First-principles data

At the PET-OMAD-S (machine-learned potential) level, monoclinic LuTa₃O₉ (P2₁/m, #11) ((100) plane strained biaxially by -0.75%) shows a strain-induced change in total energy of 1.082 meV per atom and an average of the two in-plane principal stresses (tension taken as positive) of -1.920 GPa.
At the MACE-MPA-0 (machine-learned potential) level, cubic NaI (Fm-3m, #225) ((001) plane strained biaxially by +1.2%) shows a strain-induced change in total energy of 0.943 meV per atom and an average of the two in-plane principal stresses (tension taken as positive) of 0.350 GPa.
At the PET-MAD-S 1.6 (machine-learned potential) level, PtS (P42/mmc) (+1.5% biaxial strain in the (001) plane, other dimensions held) shows a strain-induced change in total energy of 6.041 meV per atom and an average of the two in-plane principal stresses (tension taken as positive) of 3.359 GPa.
According to PET-OMat-S+D3(BJ) (machine-learned potential), InGaO3 (Cm) (+2.4% biaxial strain in the (001) plane) has a strain-induced change in total energy of 7.826 meV per atom and an average of the two in-plane principal stresses (tension taken as positive) of 4.226 GPa.